{"formula": "BaGaZn", "sg": "P-6m2", "case": "neutral interstitial Zn (Znᵢ), 24-atom cell, from the pure elements", "xc": "WC", "remark": "doubtful: it includes the strain energy of another functional's geometry", "E_form [eV]": 0.26}
{"formula": "Ni₄Pt", "sg": "I4/m", "case": "neutral Pt vacancy (V_Pt), 30-atom cell, Ni-rich", "xc": "DFT-HSE06", "remark": "doubtful: it includes the strain energy of another functional's geometry", "E_form [eV]": 0.08}